First-principles data

Task: estimate the r²SCAN+rVV10 result for YNi₄PSe₄ (P3).
Answer: volume 19 Å³/atom

Task: estimate the r²SCAN+U result for Fr2BiCu3F11 (Cm) (remark: the magnetic order is undecided).
Answer: magnetic moment 0.1 μB/atom